DFT results

Q: What does r²SCAN give for beryllium on the iridium sublattice at the γus configuration for (111) slip by 1/6[11-2] in cubic Ir in No. 225?
A: The Bader charge of Be (on the site nearest the fault plane) is 1.61 e, the distance from Be to its nearest atom (on the site nearest the fault plane) is 2.6 Å, the Bader charge of Be (far from the fault) is 1.63 e, the distance from Be to its nearest atom (far from the fault) is 2.68 Å and the relaxation volume (far from the fault) is -3.7 Å³.

Q: What does r²SCAN give for Be replacing Ru at the coherent twin interface with (10-11) twin plane in hexagonal Ru in No. 194?
A: The Bader charge of Be (on the tighter site in the fault plane) is 1.46 e, the distance from Be to its nearest atom (on the tighter site in the fault plane) is 2.486 Å, the Bader charge of Be (far from the fault) is 1.41 e, the distance from Be to its nearest atom (far from the fault) is 2.63 Å and the relaxation volume (far from the fault) is -2.9 Å³.

Q: What does r²SCAN give for the F(O)-H(i) complex in wurtzite BeO in No. 186 (charge state 0)?
A: The Bader charge of Be (mean over 2 atoms 1.6 Å from the defect's centre) is 1.70 e, the Bader charge of Be (mean over 2 atoms 2.1 Å from the defect's centre) is 1.73 e, the Bader charge of Be (one atom 2.5 Å from the defect's centre) is 1.73 e, the Bader charge of O (mean over 4 atoms 2.6 Å from the defect's centre) is -1.73 e, the Bader charge of O (one atom 2.7 Å from the defect's centre) is -1.72 e and the Bader charge of Be (one atom 2.8 Å from the defect's centre) is 1.73 e.

Q: What does r²SCAN give for (111) cleavage through a layer of substitutional Be on Si sites in cubic Si in No. 227 (1 Be per 4 primitive in-plane unit cells (planar density 1.95 × 10¹⁴ cm⁻²), electrically neutral cell, fracture plane between layers 2.36 Å apart, Be inside the crystal before fracture)?
A: The Bader charge of Be is 1.41 e, the shortest Be-Si distance is 2.185 Å and the expansion normal to the sheet is 0.00 Å.